Formula  Space group  Functional  Average spin moment per Co atom including induced moments [μB]
tetragonal LaMgCo2Ge2  P4mm, tetragonal  DFT-r2SCAN  0.96